Computed values

DFT-r2SCAN predicts that cubic W₃Co₃C (space group Fd3̄m, #227) has a mean Bader charge (W) of 0.83 e, a mean Bader charge (Co) of -0.24 e and a mean Bader charge (C) of -1.77 e. DFT-r2SCAN gives orthorhombic Ba₂MnS₃F₂ (space group Pnma, #62) a bulk modulus of 43 GPa. DFT-r2SCAN gives orthorhombic Sc₅ZrRu₆ (space group Immm, #71) a states at the Fermi level of 0.59 per eV per atom. DFT-r2SCAN gives rhombohedral Ti₂PtN (space group R3̄m, #166) an interband ε2 (3 eV) of 17 and an interband ε2 (5 eV) of 9.4. r2SCAN+rVV10 predicts that Ba2GaBiP (space group P21/m) has an elastic constant (C44) of 21.1 GPa, an elastic constant (C55) of 15.5 GPa, an elastic constant (C66) of 14.3 GPa, an elastic constant (C15) of 6.0 GPa, an elastic constant (C25) of -4.1 GPa and an elastic constant (C35) of 3.8 GPa. DFT-r2SCAN gives monoclinic Li₄CuTeO₆ (space group C2, #5) a hole mass (along a) of 9.2 m_e and a hole mass (along b) of 37 m_e. r2SCAN+U+rVV10 predicts that Cs2Cu2MnCl6 (space group C2/m) has a Neel temperature of 4.8 K, a mean field temperature of 10 K, a Curie Weiss temperature of -27 K, a magnon bandwidth of 1.9 meV, a fastest magnon speed of 1.5 km/s and a slowest magnon speed of 0.23 km/s. r2SCAN+rVV10 predicts that orthorhombic BaCuSb₂ (space group Cmcm, #63) has a field gradient Vzz (Ba) of 1.38 ×10²¹ V/m², a field gradient's asymmetry (Ba) of 0.31, a quadrupole coupling size (Ba) of 7.86 MHz, a highest NQR line (Ba) of 3.99 MHz, a field gradient Vzz (Cu) of 1.03 ×10²¹ V/m² and a field gradient's asymmetry (Cu) of 0.44. r2SCAN+rVV10 gives rhombohedral AgAu₃S₂ (space group R3̄m, #166) a volume of 23 Å³/atom. DFT-r2SCAN predicts that NiCoAs2S2 (space group P21) has a resistivity times mean free path along worst axis of 69.5 ×10⁻¹⁶ Ω m² and a spin polarisation of current of 100 %. DFT-r2SCAN gives Zr2Pd2Au (space group Cmcm) a permittivity at 633 nm (ε1) of 5.4 and a permittivity at 633 nm (ε2) of 13. DFT-r2SCAN gives Ti₄GaC₃ MAX phase (remark: metallic, and in good metals electrons carry most of the heat) an electronic thermal conductivity by Wiedemann Franz at 300 K of 38 W/(m K), a bulk over shear modulus of 1.26, a longitudinal sound speed of 8.62 km/s, a transverse sound speed of 5.36 km/s, a mean sound speed of 5.90 km/s, a Debye temperature of 770 K and a minimum lattice thermal conductivity of 2.1 W/(m K).